Computed values

HSE06 on r2SCAN+rVV10 geometries gives a free-standing Hf0.5Zr0.5O2 slab (parent phase: monoclinic P21/c, orientation: (001), cation layers: 6) (Hf and Zr in alternate planes, with 4 H2O taken up on each face per 27 Å² cell) (remark: not checked against measurements; some molecules are loosely bound and turn easily; sensitive to the arrangement of H; the k-mesh can miss a band edge) an ionisation energy (face with the lower vacuum level) of 7.49 eV and an electron affinity (face with the lower vacuum level) of 2.00 eV. r2SCAN+rVV10 predicts that a suspended 6-cation-layer-thick TiO2 membrane cut parallel to the (101) plane of anatase (I41/amd) (2×1 cell, bare, doped with 1 La for Ti and 1 interstitial H per 39 Å² cell, dopants in the middle layers) (remark: not checked against measurements; the k-mesh can miss a band edge) has an ionisation energy (face with the higher vacuum level) of 7.62 eV, an ionisation energy (face with the lower vacuum level) of 7.50 eV, an electron affinity (face with the higher vacuum level) of 4.92 eV, an electron affinity (face with the lower vacuum level) of 4.80 eV and a theoretical band gap (counting any surface states) of 2.70 eV. HSE06 on r2SCAN+rVV10 geometries predicts that a free-standing (001) film of 6 cation layers cut from tetragonal (P42/nmc) HfO2 (indexed on a 3.6 × 3.6 × 5.2 Å cell, with 2 H2O taken up on each face per 25 Å² cell) (remark: not checked against measurements; the film left that phase as it relaxed, and what it became depends on the search; sensitive to the arrangement of H; the k-mesh can miss a band edge) has an ionisation energy (mean of both faces) of 7.25 eV and an electron affinity (mean of both faces) of 1.35 eV. one-shot HSE06 on r2SCAN+rVV10 orbitals and geometries predicts that a free-standing ZrO2 slab (parent phase: monoclinic P21/c, orientation: (-111), cation layers: 6) (with 2 H2O taken up on each face, doped with 2 Y for Zr and 1 O vacancy per 44 Å² cell, dopants in the outermost cation layer) (remark: not checked against measurements; sensitive to the arrangement of H; the k-mesh can miss a band edge) has an ionisation energy (face near the dopants) of 5.92 eV, an ionisation energy (far face) of 7.37 eV, an electron affinity (face near the dopants) of 0.75 eV, an electron affinity (far face) of 2.20 eV and a theoretical band gap (counting any surface states) of 5.17 eV.